Computed values

| Crystal | Space group | Case | Method | Remark | Result |
|---|---|---|---|---|---|
| diamond cubic Si | Fd-3m | Sb on Si's site next to interstitial N, charge 0, Cs symmetry, local vibrational mode: the highest of 3 | PBEsol at r2SCAN's lattice | - | ω_harm (64-site cell, 1 k-point) 981 1/cm |
| α-quartz SiO2 | P3221 | B on Si's site next to F on O's site, charge 0, C1 symmetry, local vibrational mode: the 2nd highest of 5 | RPBE at r2SCAN's lattice | its lab check passed, but had no case like this | harmonic vibrational frequency 1295 1/cm |
| ordered Hf₀.₅Zr₀.₅O₂ | Pc | nearest-neighbor Si_Hf–Hᵢ pair, polar orthorhombic phase, Hf and Zr in alternate (001) planes, charge +1, C1 symmetry, local vibrational mode: the highest of 2, mainly a stretch of O-H | RPBE at r2SCAN's lattice | the structure may be metastable in r2SCAN | harmonic vibrational frequency 3330 1/cm |
| (0001) face of beta-Si₃N₄ carrying 6.0 NH₂ sites and 6.0 NH sites per nm² | - | band of the wag of NH2 bonded to Hf and Si (the lower in wavenumber of 2 such; one mode per cell) at the reacting site after the step N-HfCl3* + NH3 → N-HfCl2(NH2)* + HCl (earlier: HfCl4 binds at N-H and loses Cl as HCl), cell area 1.5 nm² | r2SCAN+rVV10 | such values missed their lab check in r2SCAN+rVV10; the product may have lower forms | harmonic frequency 861 1/cm |
| hydroxylated monoclinic HfO2(-111), with 2.3 terminal OH and 2.3 bridging OH per nm² | - | band of the antisymmetric Hf-O stretch of O bonded to three Hf (mixed with the skeletal bend at Hf bonded to Cl and six O; one mode per cell) at the reacting site after the step O-H* + HfCl4 → O-HfCl3* + HCl, 1.3 nm² cell | rev-vdW-DF2 | such values missed their lab check in r2SCAN+rVV10; the product may have lower forms | harmonic frequency 647 1/cm |
| 4H-silicon carbide | P6₃mc | nearest-neighbor F_C–Oᵢ pair, 4H polytype, charge +1, Cs symmetry, local vibrational mode: the only one, an asymmetric Si-O-Si stretch | RPBE at r2SCAN's lattice | - | harmonic vibrational frequency 1019 1/cm |
| hydroxylated α-Al₂O₃(0001) (15.3 bridging OH/nm²) | - | band of the rock of CH3 bonded to Si (mixed with the antisymmetric Si-C stretch of CH3 bonded to Si; the 3rd highest in wavenumber of 3 such; 2 modes per cell) at the reacting site after the step O-H* + SiMe3(NMe2) → O-SiMe3* + HNMe2, cell area 1.4 nm² | DFT (PBEsol) | such values missed their lab check in r2SCAN+rVV10; the product may have lower forms | ω_harm (intensity-weighted mean) 638 1/cm |